Calculated properties

* intermetallic Zr3Fe2Au [P4/mmm]: MACE-MPA-0 (machine-learned potential) C44 24.89 GPa, Poisson's ratio (Hill) 0.376, longitudinal sound velocity vl (polycrystalline) 4.438 km s⁻¹, isotropic aggregate VS 1.976 km s⁻¹, θD from elastic constants 255.8 K
* TiSn3S8 [P2/m], sheet, 2 layers: N12-SX valence band maximum below the vacuum level 7.01 eV